monoclinic NiAl (nickel monoaluminide) (C2/m) by r2SCAN => reflectance at 450 nm 39 %, reflectance at 550 nm 50 %, reflectance at 633 nm 56 %, reflectance at 650 nm 57 %
ScMnCoB2 (I-4m2) by r2SCAN => reflectance at 450 nm 52 %, reflectance at 550 nm 55 %, reflectance at 633 nm 56 %, reflectance at 650 nm 57 %
tetragonal HfNbNi2Si4 (P4mm) by r2SCAN => reflectance at 450 nm 49 %, reflectance at 550 nm 52 %, reflectance at 633 nm 53 %, reflectance at 650 nm 53 %
tetragonal TiV (P4/nmm) by r2SCAN => reflectance at 450 nm 47 %, reflectance at 550 nm 49 %, reflectance at 633 nm 48 %, reflectance at 650 nm 48 %
Y6SiP2Se3 (C2/m) by r2SCAN => reflectance at 450 nm 27 %, reflectance at 550 nm 27 %, reflectance at 633 nm 28 %, reflectance at 650 nm 28 %
orthorhombic CaAgSi (Imm2) by r2SCAN => reflectance at 450 nm 51 %, reflectance at 550 nm 46 %, reflectance at 633 nm 42 %, reflectance at 650 nm 42 %
hexagonal CaPt3B (P-6m2) by r2SCAN => reflectance at 450 nm 62 %, reflectance at 550 nm 62 %, reflectance at 633 nm 61 %, reflectance at 650 nm 60 %
Mg5ZrPd6 (Immm) by r2SCAN => reflectance at 450 nm 54 %, reflectance at 550 nm 61 %, reflectance at 633 nm 62 %, reflectance at 650 nm 64 %
orthorhombic SrMg4Zn (Pmma) by r2SCAN => reflectance at 450 nm 77 %, reflectance at 550 nm 76 %, reflectance at 633 nm 75 %, reflectance at 650 nm 74 %
cubic Ti3In (Pm-3n) by r2SCAN => reflectance at 450 nm 52 %, reflectance at 550 nm 57 %, reflectance at 633 nm 62 %, reflectance at 650 nm 62 %
monoclinic Sc2Pt2Ga3Si (Cm) by r2SCAN => reflectance at 450 nm 50 %, reflectance at 550 nm 52 %, reflectance at 633 nm 53 %, reflectance at 650 nm 53 %
cubic TaRuRhIn (F-43m) by r2SCAN => reflectance at 450 nm 54 %, reflectance at 550 nm 48 %, reflectance at 633 nm 50 %, reflectance at 650 nm 50 %
tetragonal Sc3Ru2 (I4/mmm) by r2SCAN => reflectance at 450 nm 40 %, reflectance at 550 nm 46 %, reflectance at 633 nm 52 %, reflectance at 650 nm 53 %
hexagonal Mn4AuGaC2 (P-6m2) by r2SCAN => reflectance at 450 nm 49 %, reflectance at 550 nm 55 %, reflectance at 633 nm 56 %, reflectance at 650 nm 56 %
orthorhombic ErPt3Al5 (Pnma) by r2SCAN => reflectance at 450 nm 45 %, reflectance at 550 nm 54 %, reflectance at 633 nm 63 %, reflectance at 650 nm 63 %
orthorhombic Li3CdSi (Cmcm) by r2SCAN => reflectance at 450 nm 45 %, reflectance at 550 nm 36 %, reflectance at 633 nm 31 %, reflectance at 650 nm 29 %
Ca2NiAl4Si2 (I4/mmm) by r2SCAN => reflectance at 450 nm 51 %, reflectance at 550 nm 49 %, reflectance at 633 nm 48 %, reflectance at 650 nm 48 %
orthorhombic CaNi5P2 (Immm) by r2SCAN => reflectance at 450 nm 49 %, reflectance at 550 nm 51 %, reflectance at 633 nm 56 %, reflectance at 650 nm 57 %
YSn (Cmcm) by r2SCAN => reflectance at 450 nm 45 %, reflectance at 550 nm 43 %, reflectance at 633 nm 43 %, reflectance at 650 nm 42 %
Sc6Zn5Sn (Cmmm) by r2SCAN => reflectance at 450 nm 47 %, reflectance at 550 nm 51 %, reflectance at 633 nm 55 %, reflectance at 650 nm 55 %
hexagonal Zr2Se (P6_3/mmc) by r2SCAN => reflectance at 450 nm 43 %, reflectance at 550 nm 49 %, reflectance at 633 nm 49 %, reflectance at 650 nm 49 %
monoclinic Zr2ZnP (P2_1/m) by r2SCAN => reflectance at 450 nm 44 %, reflectance at 550 nm 45 %, reflectance at 633 nm 47 %, reflectance at 650 nm 47 %
monoclinic Ba3Sr2Pt2 (C2/m) by r2SCAN => reflectance at 450 nm 27 %, reflectance at 550 nm 50 %, reflectance at 633 nm 57 %, reflectance at 650 nm 57 %
tetragonal Y2Pt3AgSn4 (P-4m2) by r2SCAN => reflectance at 450 nm 44 %, reflectance at 550 nm 46 %, reflectance at 633 nm 49 %, reflectance at 650 nm 48 %